According to vdW-DF, a neutral vacancy on the titanium sublattice (V_Ti) in Ti₃Ga₂N [P4₁32, cubic] (simulation box of 24 atoms) has an average DOS within approximately ±0.4 eV of the Fermi level of 0.671 states/eV per atom.